DFT results

According to HSE06 hybrid DFT, N-site Se in beta-Si<sub>3</sub>N<sub>4</sub> (space group #176) (3-fold Si-coordinated N site, mean distance 1.74 Å, total magnetic moment 0 μB for q = -1 and 1 μB for q = -2, metastable configuration for q = -1) (remark: it has rearranged away from the named sites; one charge is never the lowest (negative U); such values missed their lab check) has an E(q = -1, R<sub>eq</sub> of q = -2) − E(q = -1, R<sub>eq</sub> of q = -1) of 1.05 eV, a Huang–Rhys factor S for relaxation in charge state -1 from the geometry of charge state -2 of 42, an effective harmonic phonon energy of the q = -1 potential energy curve in the -1/-2 configuration coordinate diagram of 21 meV, an E(q = -2, R<sub>eq</sub> of q = -1) − E(q = -2, R<sub>eq</sub> of q = -2) of 1.19 eV, a Huang–Rhys factor S for relaxation in charge state -2 from the geometry of charge state -1 of 44 and an effective harmonic phonon energy of the q = -2 potential energy curve in the -1/-2 configuration coordinate diagram of 23 meV. At the HISS level, Hf-site Ag in m-HfO<sub>2</sub> (net magnetization 0 μB (q = +1), 1 μB (q = 0)) (remark: one charge is never the lowest (negative U); from an extrapolated curve; such values missed their lab check) shows an E(q = +1, R<sub>eq</sub> of q = 0) − E(q = +1, R<sub>eq</sub> of q = +1) of 4.20 eV.